Simulation summary

- monoclinic HfO2 (P21/c, monoclinic), S-Zr pair (SO–ZrHf), charge -1, spin 1/2, on the O site with 3 Hf at a mean 2.08 Å, about C1 symmetry, nucleus: O with 3 Hf at 2.13 to 2.25 Å and 1 Zr at 2.18 Å, 2.18 Å from the atom with the most spin: hybrid DFT (HSE06) ¹⁷O hyperfine coupling (A_xx + A_yy + A_zz)/3 1.18 MHz, anisotropic part b of the ¹⁷O hyperfine interaction (A∥ = a_iso + 2b) -6.20 MHz, nuclear quadrupole coupling constant of ¹⁷O -0.50 MHz, η 0.25, spin density integrated over the atom's Voronoi cell 0.069 electrons, N_p↑ − N_p↓ in the atom's PAW sphere 0.014 electrons